Computed values

compound, symmetry, functional, computed Eg^dir [eV], computed band gap with SOC [eV]
Ca2Al2Ge2Te, P63/mmc, hybrid DFT (HSE06), 0.45, 0.12